rev-vdW-DF2 predicts that the reaction CH3CH2C(C)(O)CHCC* → CH3CH2C(C)O* + CHCC* on Ru(10-15) (remark: not checked against measurements) has a reaction energy with each species adsorbed separately of -0.47 eV.